{"formula": "reaction PbOCl(g) + e⁻ → PbO(g) + Cl⁻(g)", "xc": "B2GP-PLYP-D3(BJ)//ωB97X-D3(BJ)", "remark": "not checked against measurements", "thermochemical threshold energy at 0 K [eV]": -1.89}
{"formula": "dissociative electron attachment to gas-phase WHCl yielding WCl⁻ + H", "xc": "B2GP-PLYP-D3(BJ)//ωB97X-D3(BJ)", "remark": "not checked against measurements", "thermochemical threshold energy at 0 K [eV]": 1.42}
{"formula": "gas-phase reaction e + HfF2Cl → HfF2 + Cl⁺ + 2e", "xc": "ωB97M-V//ωB97X-D3(BJ)", "remark": "not checked against measurements; the spin-orbit correction may lower a closed shell slightly too much", "thermochemical threshold energy at 0 K [eV]": 17.98}
{"formula": "gas-phase dissociative ionization e⁻ + PHMe2 → PHMe⁺ + CH3 + 2 e⁻", "xc": "B2GP-PLYP-D3(BJ)//ωB97X-D3(BJ)", "remark": "not checked against measurements", "thermochemical threshold energy at 0 K [eV]": 11.67}
{"formula": "polar dissociation of an isolated PbBr2 molecule to PbBr⁺ and Br⁻ by electron impact", "xc": "ωB97M-V//ωB97X-D3(BJ)", "remark": "not checked against measurements", "thermochemical threshold energy at 0 K [eV]": 6.89}
{"formula": "gas-phase dissociative ionization e⁻ + PGMEA → CH3OCH2CH(O)CH3 + CH3CO⁺ + 2 e⁻", "case": "parent molecule: 1-methoxy-2-propyl acetate", "xc": "ωB97M-V//ωB97X-D3(BJ)", "thermochemical threshold energy at 0 K [eV]": 11.15}
{"formula": "gas-phase dissociative ionization e⁻ + Al(dmae) → Al + dmae⁺ (rearranged) + 2 e⁻", "case": "dmae: 2-dimethylaminoethoxo", "xc": "PBE0-D3(BJ)//ωB97X-D3(BJ)", "remark": "not checked against measurements", "thermochemical threshold energy at 0 K [eV]": 10.06}
{"formula": "gas-phase ion-pair formation e⁻ + ZnEt → Zn⁺ + C2H5⁻ + e⁻", "xc": "r²SCAN-D4//ωB97X-D3(BJ)", "remark": "not checked against measurements", "thermochemical threshold energy at 0 K [eV]": 10.34}